DFT results

According to r²SCAN, Au₃Mg₆Sr₂ in P6̄2m, No. 189 has an electron occupation of the 5d subshell per gold atom of 9.9 and an occupied Au 5d band center relative to the Fermi level of -4.92 eV. According to r2SCAN+rVV10, PdGeO₄ in C2/m, No. 12 has an avg. Bader vol. (Pd) of 11.0 Å³, an avg. Bader vol. (Ge) of 6.5 Å³ and an avg. Bader vol. (O) of 12.2 Å³. According to r²SCAN, AgPd₂Mg₃Y₂Gd in Amm2, No. 38 has a Drude plasma energy ħΩ_p of 2.62 eV, a r.m.s. Fermi speed of 2.89 ×10⁵ m/s, an electrical resistivity times electron MFP of 22.5 ×10⁻¹⁶ Ω m², a lowest Drude plasma frequency of 2.12 eV, a highest plasma frequency ωp in any direction of 3.31 eV and a figure of merit ρλ along the optimal transport axis of 14.8 ×10⁻¹⁶ Ω m². According to r²SCAN, Ga₂Au₂MgY in P3̄m1, No. 164 has a Vzz at the Y nucleus of -1.76 ×10²¹ V/m², an asymmetry parameter of the electric field gradient at Y of 0.00, a Vzz at the Mg nucleus of 0.04 ×10²¹ V/m², a Vzz at the Ga nucleus of 10.4 ×10²¹ V/m², an asymmetry parameter of the electric field gradient at Ga of 0.00 and an absolute value of eQV_zz/h at the gallium nucleus of 43.0 MHz. According to r2SCAN+rVV10, Bi₃Pt₃Sr in P6₃/m, No. 176 has a nearest-neighbour Pt–Bi distance of 2.76 Å and a nearest-neighbour Sr–Pt distance of 3.22 Å. According to r2SCAN+rVV10, GaTl₅I₆ in C2/m, No. 12 has a computed Eg of 2.1 eV. According to r²SCAN, Ga₄Pt₃MgBa₂ in P4̄m2, No. 115 has an absolute value of eQV_zz/h at the magnesium nucleus of 0.772 MHz and a max. NQR freq. (Mg) of 0.232 MHz. At the r2SCAN+rVV10 level, Bi₂AgSr₂ in C2/m, No. 12 shows a nearest-neighbour Ag–Bi distance of 2.87 Å, a nearest-neighbour Sr–Bi distance of 3.31 Å and a nearest-neighbour Sr–Ag distance of 3.33 Å.